Computed values

| compound | symmetry | system | functional | remark | result |
|---|---|---|---|---|---|
| monoclinic HfO<sub>2</sub> | P2<sub>1</sub>/c, monoclinic | substitutional Ru impurity at the Hf site, charge +1, spin 3/2, about C1 symmetry, nucleus: O with 1 Ru at 1.92 Å and 2 Hf at 2.21 to 2.23 Å, 1.92 Å from the atom with the most spin | r2SCAN on HSE06 geometries | - | quadrupolar coupling constant χ of oxygen-17 -4.91 MHz; net unpaired spin inside the atomic Voronoi polyhedron 0.210 electrons |
| amorphous In-Ga-Zn-O (In:Ga:Zn = 2:1:2) | - | O atom (bonded to 3 In and 1 Ga; 3.12 Å from the defect) at an O vacancy (charge 0; the missing O was bonded to 3 In and 1 Ga; nearest metals Ga at 1.8 Å, In at 2.0 Å, In at 2.4 Å, In at 2.5 Å and Ga at 3.5 Å) | r²SCAN | such values missed their lab check; a learned potential made the glass | ¹⁷O quadrupole coupling constant (C_Q) -2.50 MHz; EFG tensor asymmetry 0.38 |
| wurtzite AlN co-doped with Li (2.08% of cation sites) and Si (4.17% of cation sites) | - | stress-free, one quasi-random Al45Si2LiN48 cell | LDA | the same calculation in r2SCAN+rVV10 missed its lab check | k_t² 8.2 % |
| amorphous Si3N4 with 4.3 NH2 and 4.3 NH per nm² | - | reaction Mo(C6H6)2 → Mo(C6H6)* + C6H6 at a full inhibitor layer of acetylacetone (enol) (bound by Hacac + NH2* → C5H7O2* + NH3; 3.4 per nm²), less one molecule per cell,, 1.16 nm² cell | rev-vdW-DF2//r2SCAN+rVV10 | not checked against measurements; a structure isn't fully relaxed; an unconfirmed saddle; its edge-sharing tetrahedra may be unusually reactive; one patch of a glass that a learned potential made; the slab has a lower form | E<sub>TS</sub> relative to the separated reactants 1.75 eV; ΔE<sub>TS</sub> = E<sub>TS</sub>(with inhibitor) − E<sub>TS</sub>(without inhibitor), best site on each surface 0.38 eV |
| cubic BAs | F-43m, cubic | substitutional Fe impurity at the B site, neutral, 1 unpaired electron, 1e20 defects/cm³ | r2SCAN + T-matrix and Boltzmann transport | this method missed its lab check; leaves out scattering by the defect's spin or reorientation; rough, as its spin state depends on the k-points | average phonon-defect scattering rate at 1.5 THz due to the mass difference only 0.089 ns⁻¹; average phonon-defect scattering rate at 2 THz due to the mass difference only 0.32 ns⁻¹; average phonon-defect scattering rate at 3 THz due to the mass difference only 2.4 ns⁻¹; average phonon-defect scattering rate at 4 THz due to the mass difference only 17 ns⁻¹; average phonon-defect scattering rate at 6 THz due to the mass difference only 16 ns⁻¹; average phonon-defect scattering rate at 8 THz due to the mass difference only 7.3 ns⁻¹ |
| FeSi-type RuSi | P2<sub>1</sub>3, cubic | As in an interstitial position, with the pure elements as reservoirs | HSE06 | an unsure finite-size correction; a lower state may be missing; the guest may have taken a host atom's site; not checked against measurements | formation energy at the VBM for charge state 0 7.09 eV |
| adsorbed cyclo-CH(CH<sub>2</sub>CH<sub>3</sub>)CH<sub>2</sub>CH<sub>2</sub>CH<sub>2</sub>CH<sub>2</sub> on the (111) surface of rhodium | - | - | detailed balance with unit sticking on r2SCAN+rVV10//rev-vdW-DF2 | the same calculation in rev-vdW-DF2 missed its lab check on binding energies; the slab's lower magnetic state isn't used | log10 of the desorption rate constant in s⁻¹ at 200 °C 4.8; log10 of the desorption rate constant in s⁻¹ at 300 °C 6.9; log10 of the desorption rate constant in s⁻¹ at 400 °C 8.4 |
| (101) face of alpha-cristobalite SiO<sub>2</sub> carrying 4.9 hydroxyls per square nanometre as single silanols | - | Al atom (in CH3AlCl; bonded to C and Cl, and to 2 O of the surface) of the adsorbed product of the step O-H* + AlMe2Cl → O-AlMeCl* + CH4, coverage 0.61 per nm² | r2SCAN ΔSCF on r2SCAN+rVV10 geometries | not checked against measurements; the product may have lower forms | ΔBE(Al 2p3/2) vs. Al bonded to 2 C and Cl in AlMe2Cl(g) -0.42 eV; initial-state part of the Al 2p3/2 shift (relative to Al bonded to 2 C and Cl in gaseous AlMe2Cl) 0.25 eV; final-state (screening) part of the Al 2p3/2 shift (relative to Al bonded to 2 C and Cl in gaseous AlMe2Cl) -0.67 eV |
| atomic O adsorbed on Ru(0001) precovered with 1.3 dmpd per nm² | - | 1.59 nm² cell, dmpd: 2,4-dimethylpentadienyl | r2SCAN+rVV10//rev-vdW-DF2 | the same calculation in rev-vdW-DF2 missed its lab check on clean surfaces; the clean surface's cell may differ in width | change in adsorption energy relative to the clean surface (positive = weaker binding) 0.05 eV |
| the gas-phase reaction MoCl5 + Si(OSiH3)3 → MoCl4 + SiCl(OSiH3)3 | - | second reactant: a molecular model of an E′ centre, which is a threefold Si with an unpaired electron; surface modeled: silica | ωB97M-V//ωB97X-D3(BJ) | not checked against measurements | enthalpy of reaction at 298 K -350.3 kJ mol⁻¹; ΔG<sub>rxn</sub> (100 °C, 1 bar) -345.6 kJ mol⁻¹; ΔG<sub>rxn</sub> (200 °C, 1 bar) -344.0 kJ mol⁻¹; ΔG<sub>rxn</sub> (300 °C, 1 bar) -342.3 kJ mol⁻¹; ΔG<sub>rxn</sub> (400 °C, 1 bar) -340.6 kJ mol⁻¹ |
| the third transition state in the aqueous cleavage of the Si-O bond of Si(OH)2F-OSiH3 (a cluster model of SiO2) by water | - | 3 further explicit waters, in pure water, associative path; at this point: H transfer | B3LYP-D4/C-PCM | - | r(Si–O_leaving) 1.823 Å; absolute value of the imaginary frequency 529 cm-1 |
| CH<sub>3</sub>C(CH<sub>2</sub>)(CH<sub>3</sub>)N* dissociation to CH<sub>3</sub>C(CH<sub>3</sub>)N* + CH<sub>2</sub>* on TaSi<sub>2</sub>(10-12)-Si | - | - | harmonic transition-state theory on rev-vdW-DF2 | this method missed its lab check on barriers; the surface itself rearranges; the barrier may be far too high, as the path may not begin at the reactant's lowest pose | log10 of the reverse reaction rate per site in s⁻¹ at unit coverages and 300 °C 3.0 |
| HNEtMe adsorbed on fluorinated α-Al2O3(0001), with 15.3 bridging F per nm² | - | coverage 0.73 per nm², intact | RPBE-D3//r2SCAN+rVV10 | not checked against measurements | E<sub>ad</sub> (negative values indicate attraction to the surface) -0.35 eV |
| In in place of one Ni atom in the top plane of the Ni-terminated δ-Ni2Si(100) surface | - | axes b < a < c, In relaxes off the site | rev-vdW-DF2 | this method missed its lab check on pure metals; the clean slab may be magnetic | In-for-Ni substitutional energy with μ(In) = E(InH<sub>3</sub>, gas) − (3/2)E(H<sub>2</sub>, gas) and μ(Ni) = E(FM bulk Ni) per atom -2.40 eV |
| TiN(001)–monoclinic HfO<sub>2</sub>(010)–TiN(001) sandwich structure | - | added O atom (bonded to 2 Hf at 2.02 to 2.10 Å and 1 Ti at 2.07 Å; 2.1 Å into the monoclinic HfO2(010) from the electrode's outer plane) at interstitial O (2.1 Å into the monoclinic HfO2(010) from the electrode's outer plane) in a stack | PBEsol ΔSCF on r2SCAN geometries | atoms' shifts narrowly missed their lab check; one small model of the interface; the stack has a lower, rebuilt form; includes a wider rearrangement of the stack; atoms move off their sites; the oxide's binding energies are probably too high | Fermi-level-referenced O 1s binding energy (calibrated with one measured line) 530.59 eV |
| adsorbed methanol on the bare (110) surface of tantalum | - | coverage 0.81 per nm², intact | RPBE | at best metastable, as a reacted form is lower in r2SCAN+rVV10 | shortest O(adsorbate)-Ta(surface) bond length 2.49 Å |
| an isolated pair of neutral Li and Ti atoms | - | lowest electronic state found, head-on collision, by centre-of-mass energy | scalar-relativistic PBE0 | not checked against measurements | classical turning point at 1000 eV 0.2535 Å; classical turning point at 3000 eV 0.1385 Å |
| gaseous Nb(OH) | - | name: hydroxoniobium | r2SCAN-D4//ωB97X-D3(BJ) | not checked against measurements | vertical IP 6.96 eV; AIE 6.65 eV; vertical electron affinity EA_v 0.48 eV; EA_adiab 0.52 eV; first VDE of the corresponding monoanion 0.53 eV |
| an N dangling bond (backed by two Si) near the interface of Si2N2O on Si(001) | - | 4.6 Å into the amorphous Si2N2O from interface 1, Fermi level at the VBM of Si, against H2 molecules | HSE06 | one site in one model; not checked against measurements | defect formation energy with the hydrogen-passivated site as the starting structure, charge 0 2.38 eV; defect formation energy with the hydrogen-passivated site as the starting structure, charge -1 2.09 eV |
| Cp overlayer on the (211) face of iridium | - | 1.82 nm² cell | rev-vdW-DF2 | - | work function at a coverage of 3.8 per nm² 3.99 eV; mean Bader partial charge summed over each adsorbate, at 3.8 adsorbates per square nanometer -0.28 e |
| clean Si(001)-2×1 | - | reaction H2Se(g) → SeH* + H* (dissociative adsorption) at the two atoms of one dimer (bare Si and bare Si), 2.36 nm² cell | HSE06-D3(BJ)//r2SCAN+rVV10 | not checked against measurements | E(product) − E(separated reactants) -2.78 eV |
| monoclinic (P21/c) Hf0.5Zr0.5O2 with Ga on 6.25% of the cation sites and compensating vacancies on 1.56% of the O sites | - | clamped to the polar phase's (001) plane at -2% biaxial strain, in its own lowest orientation, one quasi-random Hf15Zr15Ga2O63 cell | r2SCAN+rVV10 | - | mass density ρ 8.039 g cm⁻³; effective frequency of the polar phonons 358 cm-1 |
| Ge_Ti substitutional defect in amorphous TiN | - | mean over sites | PBEsol on r2SCAN geometries | not checked against measurements; a learned potential made the glass | substitutional formation energy referenced to bulk Ge and bulk Ti 4.11 eV |
| Ti_W substitutional defect in amorphous W<sub>2</sub>C | - | mean over sites | RPBE on r2SCAN geometries | not checked against measurements; a learned potential made the glass | substitutional formation energy referenced to bulk Ti and bulk W -1.57 eV |
| amorphous In-Ga-Zn-O (In:Ga:Zn = 5:1:6) | - | O atom (bonded to 1 In, 1 Ga and 2 Zn at 1.82 to 2.32 Å), defect-free, quenched sample 1 | LAK on r2SCAN geometries | such values missed their lab check; a learned potential made the glass | ¹⁷O quadrupole coupling constant (C_Q) -2.12 MHz |
| clean Al(111) surface | - | intact adsorbed ZrCl4, coverage 0.91 per nm² | r2SCAN on r2SCAN+rVV10 geometries | - | work function with the adsorbate present 4.98 eV |
| free-standing ZrO<sub>2</sub> slab (parent phase: monoclinic P21/c, orientation: (011), cation layers: 6) | - | bare | one-shot HSE06 on r2SCAN+rVV10 orbitals and geometries | not checked against measurements | surface energy (mean of both faces) 1.5 J/m^2; excess energy over the monoclinic bulk crystal (space group P21/c) 584.5 meV per cation |
| clean TiN(100) | - | C atom (bonded to H, O and 2 C) of intact adsorbed iPrOH, coverage 0.86 per nm² | RPBE ΔSCF on r2SCAN+rVV10 geometries | its lab check passed, but had no case like this; the hole is probably overscreened in this small cell | C 1s XPS peak position on a Fermi-referenced binding-energy scale calibrated with one measured line 287.93 eV |
| Y3In5 | Cmcm | r2SCAN structure, axes b < a < c | LAK | - | ballistic-limit conductance per cross-sectional area, current crossing the (001) plane 0.340 ×10¹⁵ S/m²; ballistic-limit conductance per cross-sectional area, current crossing the (100) plane 0.343 ×10¹⁵ S/m²; ballistic-limit conductance per cross-sectional area, current crossing the (010) plane 0.267 ×10¹⁵ S/m²; ballistic-limit conductance per cross-sectional area, current crossing the (110) plane 0.301 ×10¹⁵ S/m²; ballistic-limit conductance per cross-sectional area, current crossing the (101) plane 0.333 ×10¹⁵ S/m²; ballistic-limit conductance per cross-sectional area, current crossing the (011) plane 0.305 ×10¹⁵ S/m² |
| polar orthorhombic (Pca21) HfO2 with In on 6.25% of the cation sites and Nb on 6.25% of the cation sites | - | stress-free, one quasi-random Hf28In2Nb2O64 cell | LDA | - | ε<sub>r</sub>^S (static, mean) 21.9; static k value along the long a-axis at fixed strain 19.7; strain-clamped static dielectric constant ε<sub>bb</sub> 24.3; static relative permittivity ε<sub>r</sub> along the polar c-axis at constant strain 21.8 |
| NO on an amorphous InGaZnO<sub>4</sub> film surface with [OH] = 6.9 nm⁻² | - | coverage 0.86 per nm², intact | RPBE-D3//r2SCAN+rVV10 | not checked against measurements; one small patch, and a learned potential made the glass; the surface is metastable, as it has a lower form | E<sub>ad</sub> (negative values indicate attraction to the surface) -0.27 eV |
| (O<sub>2</sub>)_i in a-InZnO (In:Zn = 1:5) | - | - | HSE06 (relaxed in HSE06) | a learned potential made the glass; not checked against measurements, and a related check on crystals missed; the sites that gave a value needn't be typical | standard deviation over sites beside voids of the effective correlation energy U 0.76 eV |